DFT results

Formula; Space group; Method; Remark; top zone-centre optical mode [1/cm]
LaScPt2Zn; No. 119; PBEsol; without LO-TO splitting; 243